gaseous Mn(MeCp)(CO)3, name: tricarbonyl(methylcyclopentadienyl)manganese by binary-encounter-Bethe (BEB) theory on Hartree-Fock orbitals with an ωB97M-V threshold (remark: not checked against measurements; its ionization threshold is unsure) → total electron-impact ionization cross section at 8 eV 0.0520 Å², total electron-impact ionization cross section at 10 eV 0.662 Å²
gaseous Ru(chd)(CO), name: carbonyl(1,3-cyclohexadiene)ruthenium by binary-encounter-Bethe (BEB) theory on G0W0 levels//ωB97X-D3(BJ) (remark: not checked against measurements) → total electron-impact ionization cross section at 8 eV 0.119 Å², total electron-impact ionization cross section at 10 eV 1.34 Å², total electron-impact ionization cross section at 12 eV 2.90 Å², total electron-impact ionization cross section at 15 eV 5.92 Å², total electron-impact ionization cross section at 20 eV 11.5 Å², total electron-impact ionization cross section at 30 eV 19.2 Å²
gaseous Si(vinyl)3, name: trivinylsilicon by binary-encounter-Bethe (BEB) theory on G0W0 levels//ωB97X-D3(BJ) (remark: not checked against measurements) → total electron-impact ionization cross section at 8 eV 0.230 Å², total electron-impact ionization cross section at 10 eV 0.629 Å², total electron-impact ionization cross section at 12 eV 1.73 Å², total electron-impact ionization cross section at 15 eV 4.09 Å², total electron-impact ionization cross section at 20 eV 8.45 Å², total electron-impact ionization cross section at 30 eV 14.6 Å²
gaseous Ni(CO)2(NMe3), name: dicarbonyl(trimethylamine)nickel by binary-encounter-Bethe (BEB) theory on Hartree-Fock orbitals with an ωB97M-V threshold (remark: not checked against measurements; its ionization threshold is unsure) → total electron-impact ionization cross section at 8 eV 0.147 Å², total electron-impact ionization cross section at 10 eV 0.501 Å², total electron-impact ionization cross section at 12 eV 0.896 Å², total electron-impact ionization cross section at 15 eV 1.74 Å²